DFT results

Task: estimate the GGA-PBEsol result for Bi_Ge in Zr4AuGe (space group P4/mcc, #124) (site fraction 1/4).
Answer: substitution energy 1.5 eV

Q: What does r²SCAN give for LuIrAl (10-10) (space group P-62m, #189) (6.0 Å slab)?
A: The work function is 3.5 eV.

Q: What does r²SCAN give for Zn_Co in Co2Al3 (space group I4/mmm, #139) (site fraction 1/10)?
A: The lattice constant a is 2.962 Å, the lattice constant c is 14.18 Å, the mean distance from the doped site to its 8 nearest neighbours is 2.571 Å and the change in volume per atom is 2.165 %.

Q: What does GGA-PBEsol give for a neutral N vacancy in LaZrN2 (space group R-3m) (28-atom cell)?
A: The density of states within about 0.4 eV of the Fermi level is 0.333 states/eV per atom.

Task: estimate the DFT-LDA result for chromium monophosphide (100) (space group I41md, #109) (10.5 Å slab) (remark: doubtful).
Answer: work function 4.6 eV

Task: estimate the PET-OMat-S (machine-learned potential) result for Ti5GaSb2 (101) (space group I4/mcm, #140) (9.2 Å slab).
Answer: surface energy 1.4 J/m²

Q: What does MACE-MPA-0 (machine-learned potential) give for Ca_Sr in SrAuAg (space group Pnma, #62) (site fraction 1/8)?
A: The substitution energy is 0.1 eV.

Q: What does GGA-PBEsol give for Si substituting for P in Sr3Ca3As4P2 (space group P-62m) (1 in 6) (remark: doubtful)?
A: The net spin moment of the cell is 0.498 μB and the largest spin moment on one atom is 0.086 μB.

Q: What does r²SCAN give for magnesium orthosilicate (001) (space group Fddd, #70) (13.5 Å slab)?
A: The surface energy is 1.3 J/m².

Task: estimate the GGA-PBEsol result for V_Pt^× in Ca2Pt2Ge (space group Fdd2, #43) (30-atom host supercell, chemical potentials taken from the elemental phases).
Answer: formation energy 2.1 eV

Task: estimate the GGA-PBEsol result for Zn3Al (space group P4/mmm).
Answer: volume 15 Å³ per atom

Task: estimate the MACE-MPA-0 (machine-learned potential) result for Mg_In (2-fold site) in In2SnBi2 (space group C2/m, #12) (site fraction 1/12) (remark: doubtful).
Answer: substitution energy -0.1 eV

Task: estimate the HSE result for Y substituting for La (18-fold site) in LaCo4B (space group P6/mmm) (1 in 6) (remark: doubtful: the cell isn't fully relaxed).
Answer: substitution energy -2.7 eV

Q: What does GW (G₀W₀@r2SCAN) give for the (010) surface of NaHgSe (space group C2/m) (5.4 Å film)?
A: The theoretical band gap is 4.1 eV.

Q: What does r²SCAN give for La_Sr (next to 2 Mg and 5 Zn) in Sr4MgZn3 (space group Pmm2, #25) (site fraction 1/16)?
A: The density of states within about 0.4 eV of the Fermi level is 0.885 states/eV per atom.

Task: estimate the WC result for Ru_Li in lithium niobite (LiNbO2) (site fraction 1/8).
Answer: theoretical widest gap near the Fermi level 0.308 eV and theoretical gap between filled and empty levels 0.000 eV

Q: What does r²SCAN give for Pt substituting for Fe in FeCo2Ga (space group Fm-3m) (1 in 8) (remark: doubtful: it includes the strain energy of another functional's geometry)?
A: The substitution energy is 0.7 eV.

Q: What does DFT-LDA give for V_Al^× (site 4 of 6) in Ga4Al6P5Sb5 (space group P1, #1) (supercell of 40 atoms)?
A: The theoretical gap between filled and empty levels is 0.000 eV.

Experimentally, Ni3P (I-4) has a formation enthalpy of -50.2 kcal/mol (298 K).
Q: What does GGA-PBEsol give for trinickel phosphide (space group Cmcm, #63)?
A: The formation energy is -0.5 eV per atom.

Q: What does GGA-PBEsol give for Ti5Ru3 (110) (space group P4/mmm, #123) (10.8 Å slab)?
A: The density of states within about 0.2 eV of the Fermi level is 0.729 states/eV per atom.

Task: estimate the HISS result for Br_i^× in RbVOBr4 (space group C2, #5) (supercell of 28 atoms) (remark: doubtful: differences from other cells or methods may come from unequal k-meshes, smearings or other settings).
Answer: largest spin moment on one atom 0.785 μB

Q: What does r²SCAN give for Si_Sb (site 2 of 2) in Ga2Al2As3Sb (space group Cm, #8) (site fraction 1/6)?
A: The theoretical gap between filled and empty levels is 0.000 eV.

Task: estimate the GGA-PBEsol result for TaNO (001) (space group C2/m, #12) (19.2 Å slab).
Answer: surface energy 1.3 J/m²

Task: estimate the HSE result for HfPdAgIn (110) (space group F-43m, #216) (11.6 Å slab).
Answer: work function 4.3 eV